DFT results

Boltzmann equation in r2SCAN+U predicts that VNbO4 in C2/m (remark: without scattering by spins) has a lattice thermal conductivity anisotropy κ_max/κ_min at 300 K (r2SCAN+U, BTE) of 1.57, a lattice thermal conductivity along the least conductive direction at 300 K (BTE, r2SCAN+U) of 6.97 W/m-K and an isotropically averaged lattice contribution to the thermal conductivity at 300 K (DFT+U, r2SCAN functional) of 8.79 W/m-K.
Boltzmann equation in r2SCAN+U gives V2SiO5 in Fddd (remark: without scattering by spins) a lattice thermal conductivity anisotropy κ_max/κ_min at 300 K (r2SCAN+U, BTE) of 2.47, a lattice thermal conductivity along the least conductive direction at 300 K (BTE, r2SCAN+U) of 6.87 W/m-K and an average lattice thermal conductivity at 300 K from the Boltzmann transport equation with r2SCAN+U of 13.20 W/m-K.
Boltzmann equation in r2SCAN+U predicts that Co2(CO3)(OH)2 in P21/c (remark: without scattering by spins) has a lattice thermal conductivity anisotropy κ_max/κ_min at 300 K (r2SCAN+U, BTE) of 2.61, a lattice thermal conductivity along the least conductive direction at 300 K (BTE, r2SCAN+U) of 2.85 W/m-K and an average κ_lat (r2SCAN+U, 300 K, grain size 50 nm) of 3.1 W/m-K.
Boltzmann equation in r2SCAN+U predicts that V2Mg2CuO8 in P21/c (remark: without scattering by spins) has a lattice thermal conductivity anisotropy κ_max/κ_min at 300 K (r2SCAN+U, BTE) of 1.39, a lattice thermal conductivity along the least conductive direction at 300 K (BTE, r2SCAN+U) of 5.49 W/m-K and an isotropically averaged lattice contribution to the thermal conductivity at 300 K (DFT+U, r2SCAN functional) of 6.90 W/m-K.
Boltzmann equation in r2SCAN+U gives TiCuO3 in P-1 (remark: without scattering by spins) a lattice thermal conductivity anisotropy κ_max/κ_min at 300 K (r2SCAN+U, BTE) of 2.18, a lattice thermal conductivity along the least conductive direction at 300 K (BTE, r2SCAN+U) of 4.65 W/m-K and an average lattice thermal conductivity at 300 K from the Boltzmann transport equation with r2SCAN+U of 8.05 W/m-K.
Boltzmann equation in r2SCAN+U gives VLa3O6 in Cmc21 (remark: without scattering by spins) a lattice thermal conductivity anisotropy κ_max/κ_min at 300 K (r2SCAN+U, BTE) of 1.58, a lattice thermal conductivity along the least conductive direction at 300 K (BTE, r2SCAN+U) of 2.13 W/m-K and an isotropically averaged lattice contribution to the thermal conductivity at 300 K (DFT+U, r2SCAN functional) of 2.68 W/m-K.
Boltzmann equation in r2SCAN+U gives VMgO3 in Cmcm (remark: without scattering by spins) a lattice thermal conductivity anisotropy κ_max/κ_min at 300 K (r2SCAN+U, BTE) of 1.34, a lattice thermal conductivity along the least conductive direction at 300 K (BTE, r2SCAN+U) of 10.57 W/m-K, an average lattice thermal conductivity at 300 K from the Boltzmann transport equation with r2SCAN+U of 12.94 W/m-K and an average κ_lat (r2SCAN+U, 300 K, grain size 20 nm) of 4.99 W/m-K.
Boltzmann equation in r2SCAN+U gives Nb2NiMg2O8 in C2/c (remark: without scattering by spins) a lattice thermal conductivity anisotropy κ_max/κ_min at 300 K (r2SCAN+U, BTE) of 1.40, a lattice thermal conductivity along the least conductive direction at 300 K (BTE, r2SCAN+U) of 5.07 W/m-K and an isotropically averaged lattice contribution to the thermal conductivity at 300 K (DFT+U, r2SCAN functional) of 5.88 W/m-K.
Boltzmann equation in r2SCAN+U gives AlNi3LiO5 in C2/m (remark: without scattering by spins) a lattice thermal conductivity anisotropy κ_max/κ_min at 300 K (r2SCAN+U, BTE) of 1.48, a lowest directional κ_L at 300 K (r²SCAN+U) of 8.96 W/m-K and an average lattice thermal conductivity at 300 K from the Boltzmann transport equation with r2SCAN+U of 11.14 W/m-K.
Boltzmann equation in r2SCAN+U gives Mn3Ni2O8 in C2/m (remark: without scattering by spins) a lattice thermal conductivity anisotropy κ_max/κ_min at 300 K (r2SCAN+U, BTE) of 1.98, a lattice thermal conductivity along the least conductive direction at 300 K (BTE, r2SCAN+U) of 17.15 W/m-K and an isotropically averaged lattice contribution to the thermal conductivity at 300 K (DFT+U, r2SCAN functional) of 27.8 W/m-K.
Boltzmann equation in r2SCAN+U predicts that CrTi2O5 in P-1 (remark: without scattering by spins) has a lattice thermal conductivity anisotropy κ_max/κ_min at 300 K (r2SCAN+U, BTE) of 1.22, a lattice thermal conductivity along the least conductive direction at 300 K (BTE, r2SCAN+U) of 12.80 W/m-K, an average lattice thermal conductivity at 300 K from the Boltzmann transport equation with r2SCAN+U of 14.17 W/m-K and an average κ_lat (r2SCAN+U, 300 K, grain size 50 nm) of 6.9 W/m-K.
Boltzmann equation in r2SCAN+U gives FeV3P6O24 in R3 (remark: without scattering by spins) a lattice thermal conductivity anisotropy κ_max/κ_min at 300 K (r2SCAN+U, BTE) of 1.13, a lattice thermal conductivity along the least conductive direction at 300 K (BTE, r2SCAN+U) of 1.62 W/m-K and an isotropically averaged lattice contribution to the thermal conductivity at 300 K (DFT+U, r2SCAN functional) of 1.76 W/m-K.
Boltzmann equation in r2SCAN+U gives MoHf2O6 in P-1 (remark: without scattering by spins) a lattice thermal conductivity anisotropy κ_max/κ_min at 300 K (r2SCAN+U, BTE) of 1.67, a lattice thermal conductivity along the least conductive direction at 300 K (BTE, r2SCAN+U) of 15.02 W/m-K and an isotropically averaged lattice contribution to the thermal conductivity at 300 K (DFT+U, r2SCAN functional) of 19.4 W/m-K.
Boltzmann equation in r2SCAN+U gives V2TiO4 in Fd-3m (remark: without scattering by spins) a lattice thermal conductivity anisotropy κ_max/κ_min at 300 K (r2SCAN+U, BTE) of 1.00, a lattice thermal conductivity along the least conductive direction at 300 K (BTE, r2SCAN+U) of 29.79 W/m-K, an average lattice thermal conductivity at 300 K from the Boltzmann transport equation with r2SCAN+U of 29.79 W/m-K and an average κ_lat (r2SCAN+U, 300 K, grain size 50 nm) of 11.8 W/m-K.
Boltzmann equation in r2SCAN+U gives rutile CrO2 (remark: without scattering by electrons or spins) a lattice thermal conductivity anisotropy κ_max/κ_min at 300 K (r2SCAN+U, BTE) of 1.72, a lattice thermal conductivity along the least conductive direction at 300 K (BTE, r2SCAN+U) of 30.85 W/m-K and an isotropically averaged lattice contribution to the thermal conductivity at 300 K (DFT+U, r2SCAN functional) of 38.27 W/m-K.
Boltzmann equation in r2SCAN+U gives NiCu2O4 in C2/c (remark: without scattering by spins) a lattice thermal conductivity anisotropy κ_max/κ_min at 300 K (r2SCAN+U, BTE) of 1.27, a lattice thermal conductivity along the least conductive direction at 300 K (BTE, r2SCAN+U) of 7.17 W/m-K and an isotropically averaged lattice contribution to the thermal conductivity at 300 K (DFT+U, r2SCAN functional) of 8.23 W/m-K.
Boltzmann equation in r2SCAN+U gives FeV2O6 in C2/c (remark: without scattering by spins) a lattice thermal conductivity anisotropy κ_max/κ_min at 300 K (r2SCAN+U, BTE) of 1.63, a lowest directional κ_L at 300 K (r²SCAN+U) of 1.95 W/m-K and an average lattice thermal conductivity at 300 K from the Boltzmann transport equation with r2SCAN+U of 2.37 W/m-K.
Boltzmann equation in r2SCAN+U gives PdFeNi2O6 in R3 (remark: without scattering by electrons or spins; metallic, and in good metals electrons carry most of the heat; the lattice part leaves out scattering by electrons, so may be too high) a lattice thermal conductivity anisotropy κ_max/κ_min at 300 K (r2SCAN+U, BTE) of 1.01, a lattice thermal conductivity along the least conductive direction at 300 K (BTE, r2SCAN+U) of 15.10 W/m-K and an isotropically averaged lattice contribution to the thermal conductivity at 300 K (DFT+U, r2SCAN functional) of 15.14 W/m-K.
Boltzmann equation in r2SCAN+U gives VPtO4 in I41md (remark: without scattering by spins) a lattice thermal conductivity anisotropy κ_max/κ_min at 300 K (r2SCAN+U, BTE) of 1.53, a lattice thermal conductivity along the least conductive direction at 300 K (BTE, r2SCAN+U) of 22.51 W/m-K and an isotropically averaged lattice contribution to the thermal conductivity at 300 K (DFT+U, r2SCAN functional) of 26.5 W/m-K.
Boltzmann equation in r2SCAN+U gives SrMgCrP2O8 in P-1 (remark: without scattering by spins) a lattice thermal conductivity anisotropy κ_max/κ_min at 300 K (r2SCAN+U, BTE) of 1.66, a lowest directional κ_L at 300 K (r²SCAN+U) of 1.43 W/m-K and an average lattice thermal conductivity at 300 K from the Boltzmann transport equation with r2SCAN+U of 1.90 W/m-K.
Boltzmann equation in r2SCAN+U predicts that Ba3Mn2O8 in R-3m (remark: without scattering by spins) has a lattice thermal conductivity anisotropy κ_max/κ_min at 300 K (r2SCAN+U, BTE) of 1.19, a lattice thermal conductivity along the least conductive direction at 300 K (BTE, r2SCAN+U) of 0.93 W/m-K and an isotropically averaged lattice contribution to the thermal conductivity at 300 K (DFT+U, r2SCAN functional) of 0.983 W/m-K.
Boltzmann equation in r2SCAN+U predicts that Mg5VO6 in C2/m (remark: without scattering by spins) has a lattice thermal conductivity anisotropy κ_max/κ_min at 300 K (r2SCAN+U, BTE) of 1.18, a lowest directional κ_L at 300 K (r²SCAN+U) of 28.6 W/m-K and an average lattice thermal conductivity at 300 K from the Boltzmann transport equation with r2SCAN+U of 30.85 W/m-K.
Boltzmann equation in r2SCAN+U predicts that MnAl2O4 spinel in Fd-3m (remark: without scattering by spins) has a lattice thermal conductivity anisotropy κ_max/κ_min at 300 K (r2SCAN+U, BTE) of 1.00, a lattice thermal conductivity along the least conductive direction at 300 K (BTE, r2SCAN+U) of 18.74 W/m-K and an isotropically averaged lattice contribution to the thermal conductivity at 300 K (DFT+U, r2SCAN functional) of 18.74 W/m-K.
Boltzmann equation in r2SCAN+U gives Ti2CuO5 in C2/c (remark: without scattering by spins) a lattice thermal conductivity anisotropy κ_max/κ_min at 300 K (r2SCAN+U, BTE) of 1.40, a lattice thermal conductivity along the least conductive direction at 300 K (BTE, r2SCAN+U) of 4.78 W/m-K, an average lattice thermal conductivity at 300 K from the Boltzmann transport equation with r2SCAN+U of 5.45 W/m-K and an average κ_lat (r2SCAN+U, 300 K, grain size 20 nm) of 3.29 W/m-K.